Calculated properties

Ta on Hf's site next to interstitial H in HfZrO4 [Pc] (net spin 0 μB at charge 0 and 1 μB at charge -1, in a metastable form at charge -1) was studied in hybrid DFT (HSE06), where its acceptor ionization energy (0/1−) equals 4.81 eV and its (0/1−) level's depth below the conduction band minimum equals 0.80 eV.

Within rev-vdW-DF2, a 3-atom Zn cluster on monolayer MoSe2 (lowest form found, unreacted with the surface) (remark: the same calculation in r2SCAN+rVV10 missed its lab check; a cluster changed between flat and heaped in this method; the heaped form may be barely stable, or a saddle) is found to have an island binding energy per atom with respect to well-separated adatoms (> 0 if bound) of 0.13 eV, an adatom detachment energy (one atom, final state an isolated adatom) of 0.29 eV, a formation energy per atom relative to the bulk metal of 0.82 eV and an energy released per atom on forming the adsorbed cluster from free gas-phase atoms (positive if exothermic) of 0.29 eV.

The N–Al complex (N_O–Al_Si) in α-quartz SiO2 (most favourable atomic arrangement for each defect charge) was studied in DFT (r2SCAN) (remark: the supercell may bias an open shell's anisotropy; not checked against measurements), where its lowest principal value of the force dipole tensor at defect charge q = 0 (positive when it dilates the crystal) equals 0.7 eV, its P2 (q = 0), elastic dipole tensor eigenvalue with P1 ≤ P2 ≤ P3 (positive for expansion) equals 2.8 eV and its maximum eigenvalue of the elastic dipole tensor Pij for q = 0 (positive = expansive) equals 6.4 eV.

Within optB88-vdW//rev-vdW-DF2, the reaction CoCp(CO)2(g) + 5/2 SiH2I2(g) → CoSi2(s) + CpH(g) + 1/2 SiI2(g) + 2 CO(g) + 4 HI(g) (remark: this method missed its lab check, putting depositions too far uphill) is found to have an electronic energy change of the reaction, ΔE of 3.56 eV, a reaction free energy at 200 °C with each gas at 1 bar of 0.83 eV, a reaction free energy at 300 °C with each gas at 1 bar of 0.32 eV and a reaction free energy at 400 °C with each gas at 1 bar of -0.19 eV.

Within r2SCAN+rVV10, the reaction B(C2H5)3(g) → B(C2H5)2* + C2H5* (dissociative adsorption; B(C2H5)2 goes to the N atom and C2H5 to the Al atom) at two bonded surface atoms (bare Al and bare N) on clean AlN(11-20) (1.07 nm² cell) is found to have a saddle-point distance R(B···N) of the bond formed in the reaction of 1.51 Å, a saddle-point distance R(C···Al) of the bond formed in the reaction of 2.05 Å, a saddle-point distance R(B···C) of the bond broken in the reaction of 2.27 Å and a lower bound on the imaginary frequency of the transition state of 270 cm^-1.

Within G0W0@ωB97X-D3(BJ)//ωB97X-D3(BJ), gaseous Zr(CH2Ph)Cl3 (name: (benzyl)trichlorozirconium) (remark: not checked against measurements) is found to have an ionization energy of occupied level 13, counted from the highest, degenerate levels grouped of 13.9 eV, an ionization energy of occupied level 14, counted from the highest, degenerate levels grouped of 14.0 eV, an ionization energy of occupied level 15, counted from the highest, degenerate levels grouped of 14.7 eV, an ionization energy of occupied level 16, counted from the highest, degenerate levels grouped of 15.2 eV, an ionization energy of occupied level 17, counted from the highest, degenerate levels grouped of 16.2 eV and an ionization energy of occupied level 18, counted from the highest, degenerate levels grouped of 17.7 eV.

Cl elimination from adsorbed SiHCl3 to adsorbed SiHCl2 on Si-terminated IrSi(011) (lattice axes b < a < c) carrying 7.6 preadsorbed Si/nm² (slab area 1.57 × 10⁻¹⁴ cm² per cell) was studied in rev-vdW-DF2 (remark: this method missed its lab check on clean surfaces' barriers; the surface itself rearranges; a pose with a barely broken bond is lower; an adsorbed state may be short-lived; the saddle is mainly another motion than the bond's breaking), where its transition-state energy relative to the separately adsorbed products equals 1.35 eV.

4-layer GaS with AbbA CaaC AbbA BaaB stacking (bottom-up stacking notation, uppercase anions) was studied in optB86b-vdW (remark: not checked against measurements), where its vacuum-aligned VBM (upper-side vacuum) equals -5.901 eV and its conduction band edge Ec relative to the vacuum level on the upper side equals -4.103 eV.